Computed values

formula	space group	case	functional	atomic volume [Å3/atom]
BeCu2SnSeS3	P1	at 20 GPa	rev-vdW-DF2	15.7